Simulation summary

Compound & Space group & Theory & Atomic volume [A^3/atom] \\
\hline
Ba2TiSnO6 & Fm-3m & PBE+U & 13.9 \\